First-principles data

monoclinic (P21/c) Hf0.5Zr0.5O2 with Sn on 6.25% of the cation sites, clamped to the polar phase's (001) plane at 0% biaxial strain, in its own lowest orientation, one quasi-random Hf15Zr15Sn2O64 cell by HSE06 on r2SCAN+rVV10 geometries (remark: not checked against measurements) -> highest occupied electronic level measured from that of the polar Pca2_1 film, with energies lined up at the anions -0.06 eV, ΔE_C relative to the polar Pca21 film (aligned at the anions) -0.19 eV
monoclinic (P21/c) HfO2 with Ba on 6.25% of the cation sites and compensating vacancies on 3.12% of the O sites, clamped to the polar phase's (111) plane at -2% biaxial strain, in its own lowest orientation, one quasi-random Hf30Ba2O62 cell by HSE06 on r2SCAN+rVV10 geometries (remark: not checked against measurements; the monoclinic phase is strongly distorted) -> highest occupied electronic level measured from that of the polar Pca2_1 film, with energies lined up at the anions -0.11 eV, ΔE_C relative to the polar Pca21 film (aligned at the anions) -0.08 eV
polar orthorhombic (Pca21) ZrO2 with Ce on 6.25% of the cation sites, clamped to the polar phase's (111) plane at +1% biaxial strain, in its own lowest orientation, one quasi-random Zr30Ce2O64 cell by HSE06 on r2SCAN+rVV10 geometries (remark: not checked against measurements) -> highest occupied electronic level measured from that of the polar Pca2_1 film, with energies lined up at the anions 0.00 eV, ΔE_C relative to the polar Pca21 film (aligned at the anions) 0.00 eV
polar Pca2₁ ZrO₂ containing Ba on 6.25% of cation sites together with compensating O-site vacancies on 3.12% of O sites, epitaxially strained to the (001) plane of the polar phase at -2% biaxial strain, in its own lowest-energy orientation, single Zr₃₀Ba₂O₆₂ SQS by HSE06 on r2SCAN+rVV10 geometries (remark: not checked against measurements) -> highest occupied electronic level measured from that of the polar Pca2_1 film, with energies lined up at the anions -0.08 eV, ΔE_C relative to the polar Pca21 film (aligned at the anions) -0.05 eV